Calculated properties

monoclinic V4Al5 in C2/m | r2SCAN | unscreened plasma frequency: 1.67 eV | rms Fermi velocity ⟨v_F²⟩^(1/2): 2.05 ×10⁵ m/s | ρ·λ: 39.3 ×10⁻¹⁶ Ω m² | smallest principal plasma frequency: 1.02 eV | ω_p,max: 2.17 eV | ρλ product along the best axis: 27.9 ×10⁻¹⁶ Ω m²
orthorhombic Y3Ni2Cu9 in Immm | r2SCAN | worst-axis resistivity scaling figure of merit ρ_0 × λ: 23.3 ×10⁻¹⁶ Ω m²
trigonal K3EuSb2O6 in P-3m1 | HSE06 | calculated energy band gap: 2.72 eV
tetragonal NaTl2PS4 in I-42m | r2SCAN+rVV10 | average Bader charge of Na: 0.86 e | average Bader charge of Tl: 0.61 e | average Bader charge of P: 1.48 e | average Bader charge of S: -0.89 e
rhombohedral ordered K0.75Na0.25TlBr2 in R-3m | r2SCAN+rVV10 | electron DOS effective mass: 0.46 mₑ | conduction-band effective DOS at 300 K: 7.7e+18 cm⁻³ | energy separation between the two lowest conduction bands: 0.35 eV | effective mass (holes): 1.2 mₑ | valence band DOS mass: 1.3 mₑ | valence band effective density of states N_v at 300 K: 3.6e+19 cm⁻³
rhombohedral CeAgTeSe in R-3m | r2SCAN+rVV10 | volume: 28.6 A^3/atom
Na5TlF6 in C2/m | r2SCAN shifted to the HSE06 gap | long-wavelength refractive index: 1.53 | electronic dielectric constant: 2.34 | refractive index at 589 nm: 1.55 | Δn (long-wavelength limit): 0.002 | optical anisotropy Δn (589 nm): 0.002 | Abbe no.: 34
orthorhombic V5Ru6Zn in Cmmm | r2SCAN | magnetic moment per atom: 0.18 μB/atom
hexagonal Zr3NiRh2Ga3 in P-62m | r2SCAN | bulk modulus B_0: 160 GPa
monoclinic Li2ZrSn3S6 in C2/m | r2SCAN | calculated min. direct gap (incl. SOC): 1.15 eV
hexagonal Ce3FeAlS7 in P63 | HSE06 | calculated energy band gap: 2.55 eV
cubic Rb2LiCeI6 in Fm-3m | r2SCAN+U shifted to the HSE06 gap | long-wavelength refractive index: 1.78 | electronic dielectric constant: 3.17 | refractive index at 589 nm: 1.82 | Abbe no.: 30 | direct absorption onset at α = 1 μm⁻¹: 4.56 eV | calculated E_onset − E_g: 0.52 eV
orthorhombic Y2ZrSe5 in Pnma | r2SCAN | calculated energy band gap: 1.24 eV
Co4Ni in I4/m | r2SCAN | unscreened plasma frequency: 6.85 eV | rms Fermi velocity ⟨v_F²⟩^(1/2): 4.61 ×10⁵ m/s | ρ·λ: 6.90 ×10⁻¹⁶ Ω m² | smallest principal plasma frequency: 6.79 eV | ω_p,max: 6.97 eV | ρλ product along the best axis: 6.20 ×10⁻¹⁶ Ω m²
hexagonal Ta2MnAl3 in P63/mmc | r2SCAN | number of electrons in occupied 5d states per Ta atom: 4.1 | occupied Ta 5d band center relative to the Fermi level: -2.09 eV | number of electrons in occupied 3d states per Mn atom: 5.8 | occupied Mn 3d band center relative to the Fermi level: -2.52 eV | number of electrons in occupied 3p states per Al atom: 2.4 | occupied Al 3p band center relative to the Fermi level: -3.94 eV
tetragonal Ba4Fe2S4I5 in I4/m | r2SCAN+rVV10 | magnetic moment per atom: 0.00 μB/atom
orthorhombic Be2PN3 in Cmc21 | r2SCAN | ∂E_g/∂p: -1.5 meV/GPa | calculated volumetric deformation potential of the energy gap: 0.36 eV | calculated derivative of the smallest direct gap with respect to ln V: 1.03 eV | K: 231 GPa
monoclinic FrAm(PO4)2 in C2/m | HSE06 | calculated energy band gap: 1.39 eV
monoclinic BiS2 (bismuth disulfide) in C2/m | r2SCAN shifted to the HSE06 gap+SOC | long-wavelength refractive index: 3.16 | electronic dielectric constant: 9.99 | refractive index at 589 nm: 3.58 | Δn (long-wavelength limit): 0.411 | optical anisotropy Δn (589 nm): 0.451 | direct absorption onset at α = 1 μm⁻¹: 1.65 eV
tetragonal CrPd12Ag3 in P4/mmm | r2SCAN | principal component of the electric field gradient at the chromium site: 1.35 ×10²¹ V/m² | EFG asymmetry parameter η at the Cr site: 0.00 | absolute value of the nuclear quadrupole coupling constant of chromium: 4.90 MHz | highest Cr NQR frequency: 2.45 MHz
Rh2TaGa in I4/mmm | r2SCAN | worst-axis resistivity scaling figure of merit ρ_0 × λ: 51.3 ×10⁻¹⁶ Ω m²
tetragonal RuIr3 in I4/mmm | r2SCAN | CIELAB lightness L*: 89 | CIELAB a* (+ red, − green): 1 | CIE b*: 0.00 | chroma (C*_ab): 1
Hf2Be2Tl in Cmmm | r2SCAN | λ at the reflectance dip: 560 nm | reflectance at the dip: 47 %
trigonal InGaThBr6 in P-31c | r2SCAN+rVV10 shifted to the HSE06 gap | refractive index perpendicular to the c axis at 589 nm: 2.11 | refractive index n_c at 589 nm: 2.04